First-principles data

Q: What does r2SCAN+rVV10 give for Zr$_{8}$O$_{10}$N$_{2}$Se$_{3}$ (R$\bar{3}$m)?
A: The formation energy per atom is -3.05 eV per atom.

Task: estimate the HSE result for NiTaO4 (I41md).
Answer: formation energy per atom -2.10 eV per atom

Q: What does r2SCAN+rVV10 give for ScLa$_{3}$As$_{4}$ (P6$_{3}$/mmc)?
A: The formation energy per atom is -1.62 eV per atom.

Q: What does r²SCAN give for VWO4 (Pbcn)?
A: The formation energy per atom is -2.40 eV per atom.

Q: What does r²SCAN give for Ir$_{6}$Ge (P4/mmm)?
A: The formation energy per atom is 0.08 eV per atom.

Q: What does r²SCAN give for In$_{3}$CuSi$_{2}$ (Pmc2$_{1}$) (no spin)?
A: The formation energy per atom is 0.02 eV per atom.

Q: What does r2SCAN+rVV10 give for RuSbTe4 (P1)?
A: The formation energy per atom is -0.21 eV per atom.

Task: estimate the r²SCAN result for Sc$_{2}$PdBaO$_{6}$ (C2/m).
Answer: formation energy per atom -2.68 eV per atom

Q: What does r²SCAN give for CuPd$_{7}$Mn$_{13}$ (Imm2)?
A: The formation energy per atom is -0.33 eV per atom.

Q: What does r²SCAN give for PbPd$_{2}$Nd$_{2}$ (P4/mbm)?
A: The formation energy per atom is -0.87 eV per atom.

Q: What does r2SCAN+U+rVV10 give for MoOsScZnBa$_{4}$O$_{12}$ (P6$_{3}$mc)?
A: The formation energy per atom is -2.70 eV per atom.

Task: estimate the r²SCAN result for Hf2C (R-3m).
Answer: formation energy per atom -0.74 eV per atom

Q: What does r²SCAN give for Cr2Ga3Si (Cmce)?
A: The formation energy per atom is -0.09 eV per atom.

Task: estimate the r²SCAN result for SnAlF$_{7}$ (Cmcm).
Answer: formation energy per atom -3.11 eV per atom

Q: What does r²SCAN give for CsMgB$_{3}$F$_{12}$ (R$\bar{3}$)?
A: The formation energy per atom is -3.28 eV per atom.

Q: What does r²SCAN give for ScNb3C3 (P42/mnm)?
A: The formation energy per atom is -0.74 eV per atom.